Formula, Case, Functional, Remark, Bader charge of Hf (ground state) [e], "Bader charge of Hf (with the core hole, counting its charge) [e]"
"HfO2(001) (monoclinic, clean surface)", "surface Hf atom (bonded to 4 O and 2 H; 0.9 Å below the adsorbate-free surface's top heavy atom) beside reacted SiH3(NiPr2) (split into C6H16NSi (on Hf and O) and H (on Hf)), adsorbed at a surface density of 0.95 × 10¹⁴ per cm²", r2SCAN on r2SCAN+rVV10 geometries, "the surface is metastable, as it has a lower form; other products may be lower", 2.46, 2.54